Formula, Space group, Theory, Result
orthorhombic AlAgLa₂Te₅, Cmc2₁, r2SCAN+rVV10, mean atoms-in-molecules (AIM) basin volume for Ag 20.9 Å³; mean atoms-in-molecules (AIM) basin volume for La 23.4 Å³; mean atoms-in-molecules (AIM) basin volume for Al 8.3 Å³; mean atoms-in-molecules (AIM) basin volume for Te 39.4 Å³
hexagonal Ru₂DyBa₃O₉, P6₃/mmc, r²SCAN, mean atoms-in-molecules (AIM) basin volume for Ba 22.8 Å³; mean atoms-in-molecules (AIM) basin volume for Dy 12.7 Å³; mean atoms-in-molecules (AIM) basin volume for Ru 9.9 Å³; mean atoms-in-molecules (AIM) basin volume for O 13.1 Å³
orthorhombic Bi₃Rh₂Mg₈, Cmmm, r²SCAN, mean atoms-in-molecules (AIM) basin volume for Mg 8.2 Å³; mean atoms-in-molecules (AIM) basin volume for Rh 49.7 Å³; mean atoms-in-molecules (AIM) basin volume for Bi 44.8 Å³
orthorhombic In₄Pd₂CaSr, Amm2, r²SCAN, mean atoms-in-molecules (AIM) basin volume for Sr 19.2 Å³; mean atoms-in-molecules (AIM) basin volume for Ca 15.0 Å³; mean atoms-in-molecules (AIM) basin volume for Pd 24.6 Å³; mean atoms-in-molecules (AIM) basin volume for In 26.4 Å³
rhombohedral Zr₄AsP₃, R3̄m, r²SCAN, mean atoms-in-molecules (AIM) basin volume for Zr 13.8 Å³; mean atoms-in-molecules (AIM) basin volume for As 26.0 Å³; mean atoms-in-molecules (AIM) basin volume for P 23.6 Å³
monoclinic LiMn(SO₄)(OH) (lithium manganese hydroxysulfate), P2₁/c, r2SCAN+U, mean atoms-in-molecules (AIM) basin volume for Li 3.2 Å³; mean atoms-in-molecules (AIM) basin volume for Mn 10.4 Å³; mean atoms-in-molecules (AIM) basin volume for H 1.9 Å³; mean atoms-in-molecules (AIM) basin volume for S 3.4 Å³; mean atoms-in-molecules (AIM) basin volume for O 15.3 Å³
orthorhombic Ni₆La₅, Cmmm, r²SCAN, mean atoms-in-molecules (AIM) basin volume for La 23.8 Å³; mean atoms-in-molecules (AIM) basin volume for Ni 20.0 Å³
La2Y3Co2, C2/m, r²SCAN, mean atoms-in-molecules (AIM) basin volume for La 37.6 Å³; mean atoms-in-molecules (AIM) basin volume for Y 23.6 Å³; mean atoms-in-molecules (AIM) basin volume for Co 28.3 Å³
monoclinic W₃Ti₂Si₄, P2₁/c, r²SCAN, mean atoms-in-molecules (AIM) basin volume for Ti 10.6 Å³; mean atoms-in-molecules (AIM) basin volume for W 16.3 Å³; mean atoms-in-molecules (AIM) basin volume for Si 15.5 Å³
monoclinic VSrKSe₄, P2₁/m, r2SCAN+rVV10, mean atoms-in-molecules (AIM) basin volume for K 21.8 Å³; mean atoms-in-molecules (AIM) basin volume for Sr 19.5 Å³; mean atoms-in-molecules (AIM) basin volume for V 10.6 Å³; mean atoms-in-molecules (AIM) basin volume for Se 37.9 Å³
triclinic C₁₄H₁₅ClN₂O₂S, P1̄, r2SCAN+rVV10, mean atoms-in-molecules (AIM) basin volume for C 9.2 Å³; mean atoms-in-molecules (AIM) basin volume for H 6.0 Å³; mean atoms-in-molecules (AIM) basin volume for O 15.1 Å³; mean atoms-in-molecules (AIM) basin volume for N 13.4 Å³; mean atoms-in-molecules (AIM) basin volume for S 31.2 Å³; mean atoms-in-molecules (AIM) basin volume for Cl 30.8 Å³
CsNa2Sb, Pmmn, r2SCAN+rVV10, mean atoms-in-molecules (AIM) basin volume for Cs 48.5 Å³; mean atoms-in-molecules (AIM) basin volume for Na 12.9 Å³; mean atoms-in-molecules (AIM) basin volume for Sb 77.8 Å³
monoclinic PtPd₄Y, C2/m, r²SCAN, mean atoms-in-molecules (AIM) basin volume for Y 12.8 Å³; mean atoms-in-molecules (AIM) basin volume for Pd 16.8 Å³; mean atoms-in-molecules (AIM) basin volume for Pt 19.1 Å³
hexagonal RuTiC, P6̄2m, r²SCAN, mean atoms-in-molecules (AIM) basin volume for Ti 8.5 Å³; mean atoms-in-molecules (AIM) basin volume for Ru 14.1 Å³; mean atoms-in-molecules (AIM) basin volume for C 10.4 Å³
tetragonal Co₂EuAs₂, I4/mmm, r²SCAN, mean atoms-in-molecules (AIM) basin volume for Eu 18.6 Å³; mean atoms-in-molecules (AIM) basin volume for Co 12.7 Å³; mean atoms-in-molecules (AIM) basin volume for As 20.1 Å³
hexagonal GaZr₂C, P6₃/mmc, r²SCAN, mean atoms-in-molecules (AIM) basin volume for Zr 14.0 Å³; mean atoms-in-molecules (AIM) basin volume for Ga 25.3 Å³; mean atoms-in-molecules (AIM) basin volume for C 14.7 Å³
rhombohedral NaK₄F₆, R3̄c, r²SCAN, mean atoms-in-molecules (AIM) basin volume for K 19.0 Å³; mean atoms-in-molecules (AIM) basin volume for Na 7.5 Å³; mean atoms-in-molecules (AIM) basin volume for F 16.8 Å³
tetragonal Sn₂MnO₆, P4₂/mnm, r2SCAN+U, mean atoms-in-molecules (AIM) basin volume for Mn 6.8 Å³; mean atoms-in-molecules (AIM) basin volume for Sn 9.8 Å³; mean atoms-in-molecules (AIM) basin volume for O 12.3 Å³
Ca2Ni2Ir, C2/c, r²SCAN, mean atoms-in-molecules (AIM) basin volume for Ca 13.8 Å³; mean atoms-in-molecules (AIM) basin volume for Ni 19.0 Å³; mean atoms-in-molecules (AIM) basin volume for Ir 28.8 Å³
orthorhombic InNaTe, Cmcm, r2SCAN+rVV10, mean atoms-in-molecules (AIM) basin volume for Na 10.7 Å³; mean atoms-in-molecules (AIM) basin volume for In 30.1 Å³; mean atoms-in-molecules (AIM) basin volume for Te 53.2 Å³
monoclinic Mg₂Ca₅Sr₄, P2/m, r²SCAN, mean atoms-in-molecules (AIM) basin volume for Sr 30.4 Å³; mean atoms-in-molecules (AIM) basin volume for Ca 50.5 Å³; mean atoms-in-molecules (AIM) basin volume for Mg 57.3 Å³
monoclinic Rh₃TaTi₂, P2/m, r²SCAN, mean atoms-in-molecules (AIM) basin volume for Ti 9.5 Å³; mean atoms-in-molecules (AIM) basin volume for Ta 14.3 Å³; mean atoms-in-molecules (AIM) basin volume for Rh 19.0 Å³
Cr2P4O13, P21/c, r2SCAN+U, mean atoms-in-molecules (AIM) basin volume for Cr 7.6 Å³; mean atoms-in-molecules (AIM) basin volume for P 2.8 Å³; mean atoms-in-molecules (AIM) basin volume for O 14.9 Å³
monoclinic Cs₂PS₄, P2₁/m, r2SCAN+rVV10, mean atoms-in-molecules (AIM) basin volume for Cs 38.5 Å³; mean atoms-in-molecules (AIM) basin volume for P 10.2 Å³; mean atoms-in-molecules (AIM) basin volume for S 34.1 Å³
monoclinic TiGa₂SrO₆, C2/c, r²SCAN, mean atoms-in-molecules (AIM) basin volume for Sr 17.6 Å³; mean atoms-in-molecules (AIM) basin volume for Ga 8.1 Å³; mean atoms-in-molecules (AIM) basin volume for Ti 8.6 Å³; mean atoms-in-molecules (AIM) basin volume for O 16.2 Å³
monoclinic TiCr₃La₃BaO₁₂, P2/c, r2SCAN+U, mean atoms-in-molecules (AIM) basin volume for Ba 19.9 Å³; mean atoms-in-molecules (AIM) basin volume for La 17.4 Å³; mean atoms-in-molecules (AIM) basin volume for Cr 7.3 Å³; mean atoms-in-molecules (AIM) basin volume for Ti 6.7 Å³; mean atoms-in-molecules (AIM) basin volume for O 11.6 Å³
TiPo, P63/mmc, r²SCAN, mean atoms-in-molecules (AIM) basin volume for Ti 14.2 Å³; mean atoms-in-molecules (AIM) basin volume for Po 38.2 Å³
orthorhombic In₂Au₃Ge, Cmc2₁, r²SCAN, mean atoms-in-molecules (AIM) basin volume for Au 23.9 Å³; mean atoms-in-molecules (AIM) basin volume for In 18.9 Å³; mean atoms-in-molecules (AIM) basin volume for Ge 16.5 Å³
orthorhombic Al₃La₂Si, Pmm2, r²SCAN, mean atoms-in-molecules (AIM) basin volume for La 24.5 Å³; mean atoms-in-molecules (AIM) basin volume for Al 21.5 Å³; mean atoms-in-molecules (AIM) basin volume for Si 32.9 Å³
orthorhombic IrRuCo, Imm2, r²SCAN, mean atoms-in-molecules (AIM) basin volume for Co 9.9 Å³; mean atoms-in-molecules (AIM) basin volume for Ru 13.3 Å³; mean atoms-in-molecules (AIM) basin volume for Ir 15.4 Å³
orthorhombic Al₅Fe₆W, Cmmm, r²SCAN, mean atoms-in-molecules (AIM) basin volume for W 15.8 Å³; mean atoms-in-molecules (AIM) basin volume for Fe 16.7 Å³; mean atoms-in-molecules (AIM) basin volume for Al 6.1 Å³
orthorhombic Y₃Si₅ON₉, Pbcm, r²SCAN, mean atoms-in-molecules (AIM) basin volume for Y 13.0 Å³; mean atoms-in-molecules (AIM) basin volume for Si 3.1 Å³; mean atoms-in-molecules (AIM) basin volume for O 14.9 Å³; mean atoms-in-molecules (AIM) basin volume for N 16.1 Å³